| Compound | Space group | Case | Functional | Result | lab value |
|---|---|---|---|---|---|
| CuSi2BAs4 | I-4 | - | r2SCAN meta-GGA | elastic shear modulus 65 GPa; elastic modulus 158 GPa | - |
| BCLi2 | R3m | spin-orbit: if heavy | anisotropic Eliashberg theory in r2SCAN | r2SCAN superconducting critical temperature from the anisotropic Eliashberg equations with any spin–orbit coupling (SOC) correction applied 0.0 K | - |
| HfIn2O5 | Pnma | - | HSE06 hybrid DFT | aa component of the lattice thermal conductivity tensor at 300 K (phonon Boltzmann equation, DFT-HSE06) 2.90 W/(m·K); bb component of the lattice thermal conductivity tensor at 300 K (BTE with HSE06 force constants) 2.70 W/(m·K); component of the lattice thermal conductivity tensor along c at 300 K (DFT-HSE06, BTE) 2.05 W/(m·K); phonon MFP at 50% of cumulative κL at 300 K from the HSE06 Boltzmann transport equation 15.0 nm; isotopically pure mean κL at 300 K (HSE06, BTE) 2.56 W/(m·K); proportion of heat-carrying phonon scattering due to 4-phonon interactions at 300 K (Peierls-Boltzmann equation, HSE06 hybrid functional) 8.3 % | - |
| Be4MgTe8Zn3 | P-4 | - | HSE06 hybrid DFT | theoretical band gap Eg 2.8 eV | - |
| Bi4O4STe | P2/m | - | HSE06 hybrid DFT | formation energy from the elements -0.8 eV per atom | - |
| InO8TaZr2 | P-1 | - | r2SCAN meta-GGA | total magnetic moment per atom 0.0 μB per atom | - |
| Sr6Nb7O21 | R-3 | - | r2SCAN+rVV10, for the best-conducting or the mean polarisation | lowest plasmon energy for the most conductive or the average polarisation 2.06 eV | - |
| BeMg2P2 | P3m1 | - | HSE06 hybrid DFT | theoretical minimum direct band gap 2.71 eV; ρ 2.24 g/cc; E_hull (compound itself excluded from the hull) 97 meV per atom | - |
| Ru2ScZr | Fm-3m | (110) surface plane | r2SCAN meta-GGA | workfunction 4.1 eV | - |
| Bi2O6Zn | P42/mnm | - | HSE06 hybrid DFT | theoretical band gap Eg 0.5 eV | optical gap 1.53 eV (diffuse reflectance) |
| InNaSb4 | F222 | - | HSE06 hybrid DFT | theoretical minimum direct band gap 1.54 eV | - |
| AsK2NaS3Se | Cm | - | r2SCAN meta-GGA | ρ 2.72 g/cc; E_hull (compound itself excluded from the hull) 7 meV per atom; cohesive energy 3.11 eV per atom | - |
| GaIrW | F-43m | (210) surface plane | r2SCAN meta-GGA | γ_surf 2.5 J/m^2 | - |
| HgBeTe2 | I-42d | (103) surface | r2SCAN+rVV10 | γ_surf 0.5 J/m^2 | - |
| Mg2Sb6Zn | I4122 | - | r2SCAN+rVV10 | formation energy from the elements -0.1 eV per atom | - |
| Al2BeO10Si3 | P-1 | - | r2SCAN meta-GGA | theoretical band gap Eg 6.4 eV | - |